First-principles data

## bare θ-TaN(0001), ending in Ta, surface Ta atom (bonded to 3 N, and to 2 C, O and Mo of the adsorbate; level with the adsorbate-free surface's top heavy atom) beside reacted Mo(CO)6 (split into C5MoO5 (on Ta) and CO (on Ta)), at a coverage of 1.12/nm²
r2SCAN+rVV10 results
remark: the surface is metastable, as it has a lower form; other products may be lower
shortest Ta–N bond length: 2.17 Å
maximum Ta–N bond length: 2.27 Å
distance from Ta to the nearest C atom of the adsorbate: 2.03 Å
maximum bond length r_max(Ta–C_ads): 2.26 Å
d(Ta–O_ads): 2.23 Å
d(Ta–Mo_ads): 2.86 Å

## hydroxylated m-HfO2(-111) slab with 2.3 singly coordinated and 2.3 bridge-bonded OH groups per nm² of surface, Ta atom (in C12H29N3Ta; bonded to 3 N, and to 2 O of the surface) of the adsorbed product of the step O-H* + Ta(NtBu)(NEt2)3 → O-Ta(NtBu)(NEt2)2* + HNEt2, at a coverage of 0.76/nm²
r2SCAN+rVV10 results
remark: the product may have lower forms
shortest Ta–N bond length: 1.94 Å
maximum Ta–N bond length: 2.09 Å
d_min(Ta_ads–O_surf): 1.86 Å
Ta-O bond length to surface (max): 2.16 Å
vertical distance above the highest heavy atom of the adsorbate-free surface: 0.8 Å